formula & symmetry & system & method & remark & result \\
\hline
ZnCr₂O₂Se₂ & Cm, #8 & v_Se[0] (site 1 of 3), 28-site supercell, all Δμ = 0 relative to the elemental phases & WC & doubtful: it includes the strain energy of another functional's geometry & formation energy E_f 2.7 eV \\
In3PAs2 & I-4m2 & (100) surface, 8.5 Å film & revTPSS & doubtful: it includes the strain energy of another functional's geometry & specific surface energy 0.5 J m-2 \\
Cd₂Mn₃O₈ & P6₃mc, #186 & v_Cd[0] (6-fold site), 26-site supercell, all Δμ = 0 relative to the elemental phases & WC & doubtful: it includes the strain energy of another functional's geometry & formation energy E_f 3.8 eV \\
BaMg₂P₂ & P3̄m1, #164 & (112̄0) slab, 11.0 Å thick film & PBE+D4 & doubtful: it includes the strain energy of another functional's geometry & specific surface energy 0.9 J m-2 \\
ordered Pd₃PtGe₀.₅Si₃.₅ & Pm, #6 & - & PET-MAD-S 1.6 (machine-learned potential) & - & volume per atom 15 Å³ per atom \\
HfSiC₂ & Cmc2₁, #36 & Oᵢ[0], 32-atom supercell, +1.5% in-plane biaxial strain, (101̄0)-oriented in the ordered crystal's frame, pure-element reservoirs & PBE & doubtful: it includes the strain energy of another functional's geometry & formation energy E_f -1.6 eV \\
CoAgCu2Al6 & P3m1 & Pt substituting for Cu (next to 3 Ag and 8 Al), 1 in 6 & PBEsol & - & unit cell dimension a 4.148 angstrom; cell length c 10.07 angstrom; mean distance between the dopant and its 11 nearest neighbours 2.669 angstrom; lattice volume change on a per-atom basis 0.974 % \\
Ti3Co2PtGeSi2 & Amm2 & - & PET-OMat-S (machine-learned potential) & - & transverse acoustic velocity vT in polycrystalline form 3.259 km s⁻¹; Debye temperature derived from elastic moduli 449.7 K \\